DFT results

[PBEsol on HSE06 bands+SOC] AlBN2 (P-4m2), under +0.75% shear between [100] and [001]: electron mobility at 300 K (mean over directions) = 667.1 cm²/(V s), hole mobility at 300 K (mean over directions) = 91.68 cm²/(V s)
[PBEsol on HSE06 bands+SOC] hexagonal ZnTe (P63mc), +3% [0001] uniaxial strain: electron mobility at 300 K (mean over directions) = 1106 cm²/(V s), electron mobility at 300 K (along the stress) = 1284 cm²/(V s), electron mobility at 300 K (across the stress, on average) = 1017 cm²/(V s), hole mobility at 300 K (mean over directions) = 198.0 cm²/(V s), hole mobility at 300 K (along the stress) = 85.29 cm²/(V s), hole mobility at 300 K (across the stress, on average) = 254.3 cm²/(V s) [experimental value: ZnTe (phase not stated): electron mobility = 340 cm²/(V s) (298 K, measured on illuminated samples); unstrained ZnTe (zinc blende, F-43m): hole mobility = 100 cm²/(V s) (approximate)]